1. RhSi (rhodium silicide) in P2_1/c, under biaxial strain of -0.5% in the (100) plane: PBE longest distance from Si to its first shell of neighbours 2.813 Å, strain normal to the (100) plane 0.413 %
2. GeSiO4 in P2_1/c, under biaxial strain of -1.2% in the (010) plane: PBE longest distance from Si to its first shell of neighbours 1.871 Å, strain normal to the (010) plane 1.206 %
3. TiPdSi2 in Pmn21, -0.5% uniaxial strain along [001]: PBEsol longest distance from Si to its first shell of neighbours 3.230 Å, mean transverse strain 0.162 %
4. Ni3PtGe2Si2 in Pm, under biaxial strain of -1.5% in the (001) plane: PBE longest distance from Si to its first shell of neighbours 2.752 Å, strain normal to the (001) plane 1.851 %
5. Mo2WTaSi8 in Pmmm, under biaxial strain of -0.75% in the (100) plane: r2SCAN longest distance from Si to its first shell of neighbours 2.648 Å, strain normal to the (100) plane 0.574 %
6. Ge3Si2C in Imm2, at a pressure of 5 GPa: PBEsol longest distance from Si to its first shell of neighbours 2.299 Å, change in volume -4.449 %
7. thortveitite-type scandium disilicate, under biaxial strain of +2% in the (001) plane: PBE longest distance from Si to its first shell of neighbours 1.650 Å, strain normal to the (001) plane -1.951 %
8. GeSi2N4 in Cc, -0.5% uniaxial strain parallel to [010]: PBE longest distance from Si to its first shell of neighbours 1.785 Å, mean transverse strain 0.127 %
9. GeSi3O8 in Cmmm: PBEsol longest distance from Si to its first shell of neighbours 1.847 Å
10. Si5C3 in Pm, at a pressure of 3 GPa: r2SCAN longest distance from Si to its first shell of neighbours 2.744 Å, change in volume -2.090 %
11. Si3GeSn2 in Imm2: PBEsol longest distance from Si to its first shell of neighbours 2.568 Å
12. orthorhombic silicon diselenide in Ibam: r2SCAN+D3(BJ) longest distance from Si to its first shell of neighbours 2.280 Å
13. TiSi (titanium monosilicide) in Cmmm: PBE longest distance from Si to its first shell of neighbours 2.840 Å
14. TiZrSiGe in Pm, at a pressure of 9 GPa: LDA longest distance from Si to its first shell of neighbours 2.851 Å, change in volume -5.191 %
15. Ge3Si5 in Pmm2: PBEsol longest distance from Si to its first shell of neighbours 2.405 Å
16. HfTi7Si8 in Pm, -1.6% uniaxial strain along [100]: r2SCAN longest distance from Si to its first shell of neighbours 2.823 Å, mean transverse strain 0.380 %
17. SiGe in Pmma, under biaxial strain of +2% in the (010) plane: PBEsol longest distance from Si to its first shell of neighbours 2.421 Å, strain normal to the (010) plane -0.955 %
18. VNbTi2Si4 in Pmmm: PBE longest distance from Si to its first shell of neighbours 2.946 Å
19. Si4CSn3 in Pm, +1.6% uniaxial strain parallel to [100]: r2SCAN longest distance from Si to its first shell of neighbours 2.715 Å, mean transverse strain -0.466 %
20. Ta2NbSi6 in C222, -2% biaxial strain in the (001) plane: r2SCAN longest distance from Si to its first shell of neighbours 2.778 Å, strain normal to the (001) plane 0.730 %
21. NdGeSi in Imma, under biaxial strain of -4.5% in the (001) plane: PBE longest distance from Si to its first shell of neighbours 2.532 Å, strain normal to the (001) plane 5.652 %
22. Ni4CoSi10 in C2/m, -1.5% uniaxial strain parallel to [010]: PBE longest distance from Si to its first shell of neighbours 2.725 Å, mean transverse strain 0.481 %
23. orthorhombic tridymite (silica) in C222_1, +2% uniaxial strain parallel to [010]: PBE longest distance from Si to its first shell of neighbours 1.627 Å, mean transverse strain -0.413 %
24. HfSiO4 in Cmmm, +2.4% biaxial strain in the (100) plane: PBE longest distance from Si to its first shell of neighbours 1.939 Å, strain normal to the (100) plane -1.303 %